AlCa2P3Pt7 (I-4m2) was studied in r2SCAN meta-GGA, where its Im ε_inter at ħω = 0.5 eV equals 34, its Im ε_inter at ħω = 0.75 eV equals 26, its Im ε_inter at ħω = 1 eV equals 35, its Im ε_inter at ħω = 1.25 eV equals 34, its Im ε_inter at ħω = 1.5 eV equals 34 and its Im ε_inter at ħω = 2 eV equals 22.

Within r2SCAN meta-GGA, Ag2Au2Sb (P4/mbm) is found to have an Im ε_inter at ħω = 0.5 eV of 110, an Im ε_inter at ħω = 0.75 eV of 34, an Im ε_inter at ħω = 1 eV of 22, an Im ε_inter at ħω = 1.25 eV of 23, an Im ε_inter at ħω = 1.5 eV of 20 and an Im ε_inter at ħω = 2 eV of 17.